1. Ge substituting for Cu at the Σ5 (310)[001] symmetric tilt grain boundary in fcc Cu, one Ge atom per 0.20 nm² of boundary, pulled along its normal at 0 K with the lateral lattice held, 40-site bicrystal 3.6 Å across at its narrowest with boundaries 12 Å apart, strain counted from the clean bicrystal's length: DFT (r2SCAN) (remark: not fully relaxed) radius of the largest void, to the nearest nucleus (at 21% strain) 2.8 Å, largest lateral slip between neighbouring atoms (at 21% strain) 2.2 Å